{"compound": "beta-gallia", "system": "F_{O}-Li_{Ga} associate, charge +1, spin 1, on the Ga site with 4 O at a mean 1.84 Å and the O site with 3 Ga at a mean 1.91 Å, about Cs symmetry, nucleus: Li with 3 O at 1.83 to 1.93 Å and 1 F at 1.88 Å, part of the defect, 1.93 Å from the atom with the most spin", "method": "DD-PBE0 on HSE06 geometries", "isotropic ⁷Li hyperfine coupling a [MHz]": -3.06, "axial ⁷Li hyperfine coupling b (A∥ = a + 2b) [MHz]": -1.25, "quadrupole coupling eQVzz/h of ⁷Li [MHz]": 0.16, "net spin on the atom (in its Voronoi cell) [electrons]": -0.005}